First-principles data

monoclinic PdPt3GeSi3 [Pm] was studied in r2SCAN meta-GGA (remark: doubtful: it includes the strain energy of another functional's geometry), where its enthalpy of mixing ΔH_mix from the Pm end members Pt4GeSi3 and Pd4GeSi3 equals -3.818 meV atom⁻¹.
Pd3PtGeSi3 [Pm] was studied in DFT (PBE) (remark: doubtful: it includes the strain energy of another functional's geometry), where its enthalpy of mixing ΔH_mix from the Pm end members Pt4GeSi3 and Pd4GeSi3 equals -7.736 meV atom⁻¹.